According to GGA-PBEsol, Ba3GeO4 (#221) has a lowest Γ-point phonon frequency excluding acoustic modes (imaginary reported as negative) of -356.3 1/cm. According to GFN1-xTB (tight binding), ordered Ge0.75Si0.25 (#160) (under biaxial strain of +2.4% in the (11-20) plane) has a lowest Γ-point phonon frequency excluding acoustic modes (imaginary reported as negative) of 61.29 1/cm. At the MACE-MPA-0 (machine-learned potential) level, ordered BaHg0.5Zn0.5O2 (#123) (under biaxial strain of -2% in the (001) plane) shows a lowest Γ-point phonon frequency excluding acoustic modes (imaginary reported as negative) of 51.83 1/cm. According to PET-OMAD-S (machine-learned potential), ScAlP2 (#156) has a lowest Γ-point phonon frequency excluding acoustic modes (imaginary reported as negative) of 63.03 1/cm. At the PET-OMAD-S (machine-learned potential) level, anatase titania (#141) (+1% uniaxial strain parallel to [001]) shows a lowest Γ-point phonon frequency excluding acoustic modes (imaginary reported as negative) of 128.7 1/cm. At the PET-OMat-S (machine-learned potential) level, Al5Ga2N7 (#160) shows a lowest Γ-point phonon frequency excluding acoustic modes (imaginary reported as negative) of 82.62 1/cm. At the PET-MAD-S 1.6 (machine-learned potential) level, InGa2Sb2As (#44) shows a lowest Γ-point phonon frequency excluding acoustic modes (imaginary reported as negative) of 50.14 1/cm. At the PET-OMat-S (machine-learned potential) level, LiBiGe2P4 (#82) shows a lowest Γ-point phonon frequency excluding acoustic modes (imaginary reported as negative) of 56.48 1/cm. According to CHGNet 0.3.0 (machine-learned potential), PbFe2TiO6 (#146) has a lowest Γ-point phonon frequency excluding acoustic modes (imaginary reported as negative) of 78.20 1/cm. According to r²SCAN, BaPd2Sb2 (#123) has a lowest Γ-point phonon frequency excluding acoustic modes (imaginary reported as negative) of 46.72 1/cm. According to r²SCAN, ScIn2YN4 (P3m1) has a lowest Γ-point phonon frequency excluding acoustic modes (imaginary reported as negative) of 76.69 1/cm. According to PET-MAD-S 1.6 (machine-learned potential), Ti3B2Si (#194) has a lowest Γ-point phonon frequency excluding acoustic modes (imaginary reported as negative) of 96.92 1/cm. According to PET-OMat-S (machine-learned potential), Ti2V2Si3Sn (Pm) has a lowest Γ-point phonon frequency excluding acoustic modes (imaginary reported as negative) of 112.4 1/cm. According to RPBE, alpha-germanium monotelluride (#160) has a lowest Γ-point phonon frequency excluding acoustic modes (imaginary reported as negative) of 102.2 1/cm. At the GGA-PBEsol level, Sr2PbNbO6 (P4/mmm) shows a lowest Γ-point phonon frequency excluding acoustic modes (imaginary reported as negative) of -197.5 1/cm. According to MACE-MPA-0+D3(BJ) (machine-learned potential), ε-cobalt monosilicide (shear strain of +4.5% between the [001] and [110] directions) has a lowest Γ-point phonon frequency excluding acoustic modes (imaginary reported as negative) of 194.9 1/cm. According to PET-OMAD-S (machine-learned potential), Ge3C (#156) has a lowest Γ-point phonon frequency excluding acoustic modes (imaginary reported as negative) of 27.81 1/cm. According to PET-MAD-S 1.6+D3(BJ) (machine-learned potential), HfSnTe2Se2 (#5) has a lowest Γ-point phonon frequency excluding acoustic modes (imaginary reported as negative) of 35.86 1/cm. At the GGA-PBE level, fluorite-type cobalt disilicide (under biaxial strain of +2.4% in the (001) plane, other dimensions fixed) shows a lowest Γ-point phonon frequency excluding acoustic modes (imaginary reported as negative) of 286.0 1/cm. At the GGA-PBEsol level, hexagonal close-packed aluminium (shear strain of +1.5% between the [1-100] and [11-20] directions) shows a lowest Γ-point phonon frequency excluding acoustic modes (imaginary reported as negative) of 146.1 1/cm. At the GGA-PBE level, ordered In0.75Al0.25P0.25As0.75 (#6) shows a lowest Γ-point phonon frequency excluding acoustic modes (imaginary reported as negative) of 57.29 1/cm. According to PET-OMAD-S (machine-learned potential), magnesium tin nitride (MgSnN2) (#160) has a lowest Γ-point phonon frequency excluding acoustic modes (imaginary reported as negative) of 122.5 1/cm. At the PET-MAD-S 1.6 (machine-learned potential) level, ordered Sn0.5Ge0.5O2 (#65) (under biaxial strain of +1% in the (001) plane, other dimensions fixed) shows a lowest Γ-point phonon frequency excluding acoustic modes (imaginary reported as negative) of 146.0 1/cm. According to MACE-MPA-0 (machine-learned potential), NbGeSiO6 (#3) (remark: doubtful: it relaxed to a cell whose proportions differ from the given one's by over 8%) has a lowest Γ-point phonon frequency excluding acoustic modes (imaginary reported as negative) of -55.98 1/cm. According to GGA-PBE, AlB2-type tantalum diboride has a lowest Γ-point phonon frequency excluding acoustic modes (imaginary reported as negative) of 397.6 1/cm. According to GGA-PBE, calcite-type scandium orthoborate (#167) has a lowest Γ-point phonon frequency excluding acoustic modes (imaginary reported as negative) of 182.8 1/cm and an ε_∞ (isotropic average) of 3.907. At the PET-OMat-S (machine-learned potential) level, HfPd6Ge3Si3 (#187) shows a lowest Γ-point phonon frequency excluding acoustic modes (imaginary reported as negative) of -108.6 1/cm. According to PET-MAD-S 1.6 (machine-learned potential), Ta2NbWS8 (#10) has a lowest Γ-point phonon frequency excluding acoustic modes (imaginary reported as negative) of 74.57 1/cm. According to GGA-PBEsol, ordered Hf0.5Zr0.5O2 (#65) (+1% uniaxial strain parallel to [100]) has a lowest Γ-point phonon frequency excluding acoustic modes (imaginary reported as negative) of 109.9 1/cm, an ε_∞ (isotropic average) of 4.927 and a directionally averaged long-wavelength refractive index of 2.220. According to GGA-PBEsol, Zn4TeSe3 (P-43m) has a lowest Γ-point phonon frequency excluding acoustic modes (imaginary reported as negative) of 65.17 1/cm. According to rigid-ion Morse (force field), Ruddlesden-Popper distrontium stannate (#139) (under biaxial strain of +2.4% in the (100) plane, other dimensions fixed) has a lowest Γ-point phonon frequency excluding acoustic modes (imaginary reported as negative) of 78.44 1/cm. According to PBE+D3(BJ), WSTe (#164) (under biaxial strain of -2.25% in the (0001) plane, other dimensions fixed) has a lowest Γ-point phonon frequency excluding acoustic modes (imaginary reported as negative) of 31.34 1/cm.